With DFT-r2SCAN, we obtain for Ta4W3Mo4 in C2/m a shortest interatomic contact of 2.733 Å.

Calculations on the (001) surface of ScGaO3 in C2/c (5.3 Å film) with TM yield a theoretical electronic band gap of 2.87 eV.

Calculations on the (100) surface of WPt5 in Cmmm (7.8 Å film) with WC yield a theoretical electronic band gap of 0.00 eV.

With PET-OMat-S (machine-learned potential), we obtain for Co2Pd3Ni4(001) in C2/m (5.5-Å-thick slab) a surface energy σ of 1.96 J/m^2.

Calculations on neutral rhodium on the ruthenium site in RuRh2Co in P4/mmm (pure-element reservoirs, 32-atom supercell) with SevenNet-0 (machine-learned potential) yield a formation energy E_f of -0.08 eV.

Calculations on a substitutional lead impurity at the yttrium site in Y2Sc5N7 in Immm (substituted fraction x = 1/4) with DFT-HSE06 yield a theoretical largest energy gap near the Fermi level of 0.965 eV.

Calculations on PbCd3Se4 in I-42m with MACE-MPA-0 (machine-learned potential) yield an enthalpy of formation of -0.55 eV/atom.

With DFT-HSE06, we obtain for Sr2CoNbO6 in Fm-3m a theoretical largest energy gap near the Fermi level of 3.651 eV and a theoretical E_gap (HOMO-LUMO) of 3.651 eV.

With DFT-r2SCAN, we obtain for Cr substituting for V in scheelite-type ScVO4 in I41/a (1 in 4) a unit-cell parameter a of 4.841 Å, a lattice constant c of 10.65 Å, a ⟨d_NN⟩ (dopant site, 4-fold coordination) of 1.712 Å and a relative change in mean atomic volume of -0.121 %.

With HSE12s, we obtain for a neutral Sb vacancy (next to 3 Cu) in Sr2NiCuSb2 in P-6m2 (24-atom cell) (remark: doubtful) a DOS near E_F (about ±0.4 eV) of 0.191 states/eV per atom.

Calculations on CoPtNi2Al2 in P4mm with DFT-r2SCAN yield a polycrystalline transverse sound velocity of 2.848 km s⁻¹ and an elastic Debye temperature θ_D of 412.4 K.

Calculations on a substitutional niobium impurity at the iron site in B2 FeAl (substituted fraction x = 1/16) with DFT-PBEsol yield a substitution energy of 1.25 eV.